{"formula": "SiO2(101) (α-cristobalite, 4.9 single silanols/nm²)", "case": "band of the Si-O stretch of OH bonded to Si (the higher in wavenumber of 2 such; one mode per cell) at the reacting site before the step Zn-O-H* + Hf(NMe2)4 → Zn-O-Hf(NMe2)3* + HNMe2 (earlier: ZnMe2 binds at O-H and loses Me as CH4, then H2O replaces the grafted group's Me with OH, releasing CH4), 1.6 nm² cell", "xc": "rev-vdW-DF2", "remark": "not checked against measurements", "out-of-plane IR intensity per cell [km/mol]": 82}
{"formula": "As vacancy complexed with H near the interface of coherently strained In0.5Ga0.5As on InP(001)", "case": "0.8 Å into the In0.5Ga0.5As from interface 1", "xc": "DFT (r2SCAN)", "remark": "one site in one model; not checked against measurements", "ΔE_rxn for passivation at E_F = (E_C + E_V)/2 of In0.5Ga0.5As (molecular H2 reservoir, negative = exothermic) [eV]": -0.18}
{"formula": "adsorption system of SF6 on hydroxylated In2O3(111) (bixbyite), 3.4 bridging OH nm^-2", "case": "coverage 0.56 per nm², intact", "xc": "HSE06-D3//r2SCAN+rVV10", "remark": "not checked against measurements", "E_slab+ads − E_slab − E_ads,free [eV]": -0.37}
{"formula": "Si2H6 adsorbed on Mo(110) precovered with 3.6 Br per nm²", "case": "1.12 nm² cell", "xc": "rev-vdW-DF2", "remark": "an adsorbate has partly split; it may split as it lands", "Bader charge on the adsorbate (net) [e]": -0.97, "change in work function due to adsorption [eV]": 0.03}